Calculated properties

We ran DFT (r2SCAN) on a normal As–As bond plus 2 extra H atoms near the interface of Al2O3 with As-terminated GaAs(001) (top interface Al2O3/GaAs(001) with As termination, no. 1, 1.0 Å on the GaAs side) (remark: one site in one model; one charge is only metastable; the passivant doesn't stay bonded at the defect; the defect moves or rebonds away from this site; its depth differs with its charge; the same calculation in HSE06 missed its lab check) and found that its transition level above valence band of GaAs (+2/+1) is -2.06 eV.